First-principles data

When a missing N atom paired with In on the Ga site (v_N–In_Ga) in wurtzite gallium nitride (charge +2, spin 1/2, about Cs symmetry, nucleus: Ga with 3 N at 1.88 to 1.89 Å, 3.32 Å from the atom with the most spin, mean of 2 alike) is calculated with DD-PBE0 on HSE06 geometries, the ⁶⁹Ga quadrupole coupling constant is 89.8 MHz and the Voronoi spin population of the atom is 0.116 electrons.